1. gaseous Y(NH2)(OEt)2⁻, doublet, anion of: amidodiethoxoyttrium: ωB97X-D3(BJ) distance between Y and N 2.198 Å, distance from the yttrium centre to a ligand oxygen atom 2.067 Å, angle subtended at Y by N and O 108 deg, oxygen–yttrium–oxygen angle 113 deg